DFT results

Formula	Symmetry	System	Theory	Result
orthorhombic Cr-Mn-Ir compound CrMn2Ir3	#38	-	MACE-MPA-0 (machine-learned potential)	GH 132.6 GPa; VRH-averaged elastic modulus E 323.0 GPa; Hill-averaged Poisson ratio 0.218; longitudinal acoustic velocity (polycrystalline average) 4.871 km s⁻¹; vt (polycrystal) 2.926 km s⁻¹; Debye characteristic temperature from elastic data 407.8 K
tetragonal O1 Rb1 S2 V2	#123	-	r²SCAN+D3(BJ)-ATM	D(E) averaged from about 0.4 eV below to about 0.4 eV above EF 0.294 states/eV per atom; largest local magnetic moment (spin contribution) 1.708 μB
trigonal barium iridium rhodium oxide (BaIrRhO6)	#149	P = 2 GPa	MACE-MPA-0 (machine-learned potential)	cell volume per atom 15.4 A^3/atom
rhombohedral Mg-Ti-Ir compound MgTi3Ir4	#166	-	PBEsol	D(E) averaged from about 0.2 eV below to about 0.2 eV above EF 1.170 states/eV per atom